Computed values

formula	symmetry	case	method	remark	result
CH3CH(CH3)NCCH2 adsorbed on Ni/Si-terminated NiSi(111)	-	-	rev-vdW-DF2	-	change in zero-point vibrational energy (ZPVE) upon adsorption 0.08 eV; net atoms-in-molecules (AIM) charge of the adsorbate -1.63 e; adsorption-induced work function shift Δφ for a surface area of 1.16 nm² per adsorbate -0.77 eV; highest harmonic vibrational frequency of the adsorbate 3053 cm⁻¹
GaN(10-10), with one F on each top Ga and one H on each top N	-	etch step *GaF + *N + HF(g) + H2O(g) → *GaF-F + *N-H + H2O(g) (HF splitting its H-F bond over GaF and N, with H2O as the proton's relay), 0.99 nm² cell	RPBE//r2SCAN+rVV10	not checked against measurements	combined adsorption energy of the two reactant molecules before reaction (negative = exothermic) -0.57 eV; energy change of reaction, separated reactants to products after desorption 0.82 eV; energy change from the separated reactants to the products as adsorbed, desorption not included 2.20 eV
(100)-(2×1) Si0.5Ge0.5 with one H on each dimer atom	-	etch step (*Si)GeF3 + HF(g) + H2O(g) → *SiH + GeF4(g) + H2O(g) (HF breaking the last Ge-Si back bond, with H2O as the proton's relay; once the site has reacted with 2 HF), at a site where one Ge atom starts bonded to F at 1.72, F at 1.74, F at 1.74, Si at 2.39 Å, 1.22 nm² cell	transition-state theory on ωB97M-V//r2SCAN+rVV10	r2SCAN+rVV10 missed its lab check on barriers; one random arrangement of the alloy	log10 of the rate constant (s⁻¹) from the adsorbed state at 25 °C -26.8; log10 of the rate constant (s⁻¹) from the adsorbed state at 250 °C -10.5; log10 of the rate constant (s⁻¹) from the adsorbed state at 600 °C -1.8
Zr3As2	Pnma	r2SCAN structure, axes b < c < a	r2SCAN + Boltzmann transport with a constant relaxation time	this method missed its lab check on Hall coefficients for a constant mean free path; a component's sign depends on the scattering that is assumed	normal Hall coefficient at 295 K (low field along a, negative for n-type conduction) -6.84 ×10⁻¹⁰ m³/C; ordinary low-field Hall coefficient RH for B ∥ b at 295 K (negative for electrons) -35.2 ×10⁻¹⁰ m³/C; RH (ordinary, B → 0, B ∥ c, T = 295 K, negative if electron-like) 6.28 ×10⁻¹⁰ m³/C; direction-averaged ordinary low-field Hall coefficient RH at 295 K (negative for electrons) -11.9 ×10⁻¹⁰ m³/C
a shorted capacitor of polar (Pca21) HfO2 (001) between Co-ended CoSi2(001) electrodes	-	8 cation planes thick, fluorite-type CoSi2 strained to fit the film, abrupt single-domain model, polarization counted from cubic fluorite	r2SCAN+rVV10	not checked against measurements	mean cation–anion relative polar displacement along the plane normal in the bulk 0.29 Å
bixbyite In2O3	Ia-3	N on O's site next to N on O's site, charge +3, spin 1/2, about C1 symmetry, nucleus: N with 1 N at 1.18 Å and 2 In at 2.34 to 2.45 Å, part of the defect, 1.18 Å from the atom with the most spin	HSE06	-	principal component of A(¹⁴N) with the smallest absolute value -15.5 MHz; intermediate-magnitude principal value of the ¹⁴N hyperfine tensor -16.4 MHz; largest-magnitude principal component of the nitrogen-14 hyperfine interaction 53.4 MHz; core contribution to A_iso(¹⁴N) -22.1 MHz
Σ43 (335)[1-10] symmetric tilt grain boundary in fcc Cu	-	-	r2SCAN + Landauer transport	this method missed its lab check	RA 0.140 fΩ m²; mean electron reflectance 13.6 %; Landauer conductance divided by cross-sectional area 0.9687 ×10¹⁵ S/m²
amorphous mixed oxide of indium, gallium and zinc in the atomic proportions 1:1:4	-	In atom (bonded to 5 O; 3.78 Å from the defect) at an O vacancy (charge 0; the missing O was bonded to 1 In, 1 Ga and 1 Zn; nearest metals In at 1.9 Å, Zn at 2.0 Å, Ga at 2.0 Å, Zn at 3.2 Å and Zn at 3.3 Å)	LAK on r2SCAN geometries	such values missed their lab check, which had only other elements; a learned potential made the glass; it may ionize in a larger cell	nuclear quadrupole interaction constant C_Q(¹¹⁵In) 319 MHz
the gas-phase dissociation BH2(SMe) → BH2 + SMe	-	-	CCSD(T)//ωB97X-D3(BJ)	not checked against measurements	BDE at 0 K 4.75 eV
gaseous MgCl(NHtBu)⁺	-	doublet, cation of: (tert-butylamido)chloromagnesium	ωB97X-D3(BJ)	-	interatomic distance d(Mg-Cl) 2.135 Å; interatomic distance d(Mg-N) 2.042 Å; θ_Cl-Mg-N 175 deg
XeF2/chlorinated m-HfO2(-111) with 2.3 terminal + 6.9 bridging Cl nm⁻²	-	coverage 0.76 per nm², intact	rev-vdW-DF2//r2SCAN+rVV10	not checked against measurements; at best metastable, as a reacted form is lower in r2SCAN+rVV10	electronic adsorption energy ΔE_ads, exothermic negative -0.28 eV
hydroxylated α-Al2O3 substrate, (0001) face, bridging OH site density 15.3 nm⁻²	-	reaction O-AlMe2* → O-Al(CH2)* + CH4 (hydrogen transfer between ligands; following O-H* + AlMe3 → O-AlMe2* + CH4; the grafted Al is bonded to one O and one OH of the surface), 1.37 nm² cell	transition-state theory on ωB97M-V//r2SCAN+rVV10	not checked against measurements; a lower path may exist	log10 of the rate constant in s⁻¹ at 100 °C -27.3; log10 of the rate constant in s⁻¹ at 200 °C -18.8; log10 of the rate constant in s⁻¹ at 300 °C -13.3; log10 of the rate constant in s⁻¹ at 400 °C -9.4
α-Ga2O3	R-3c	La on Ga's site	HSE06	-	zero-phonon energy for electron capture at a centre of charge +1 3.98 eV; lattice relaxation energy for electron capture by the +1 charge state 1.42 eV; ⟨ħω⟩ (e⁻ capture, initial q = +1) 69 meV; lower bound to the Huang-Rhys S factor for electron capture at a centre in charge state +1 20.8; classical barrier height Eb for radiationless electron capture at defect charge +1 1.15 eV; peak photon energy emitted if electron capture by the +1 charge state is radiative 2.55 eV
silicon (Si)	-	Mg_Si defect, in its lowest form at each charge	HSE06	-	(0/-1) charge transition level above the VBM at -1.5% hydrostatic volume change 0.464 eV; (0/-1) charge transition level above the VBM at +1.5% hydrostatic volume change 0.474 eV; thermodynamic transition level 0/-1 above the valence band edge for -2% biaxial strain on (001), in the most stable defect orientation 0.422 eV; thermodynamic transition level 0/-1 above the valence band edge for +2% biaxial strain on (001), in the most stable defect orientation 0.345 eV; (0/-1) charge transition level above the VBM at -1% strain under uniaxial stress along [110], most favorable defect orientation 0.389 eV; (0/-1) charge transition level above the VBM at +1% strain under uniaxial stress along [110], most favorable defect orientation 0.458 eV
Ni	Fm-3m	Pt on Ni's site next to a vacancy of Ni, in the lowest form on its migration path	PBEsol	a rival form or path lies close; the same calculation in RPBE missed its lab check	relaxation volume ΔV_rel 1.5 Å³
(110) rs-SrO/rs-BaO SL	-	2 and 1 cation planes in turn, stress-free, space group Immm, pseudocubic axes a ≤ b, single domain at 0 K and fixed strain	LDA	not checked against measurements	minimum eigenvalue of the total (electronic + ionic) dielectric tensor 27.9; intermediate principal component of the diagonalized static dielectric tensor 33.6; largest principal static dielectric constant 47.5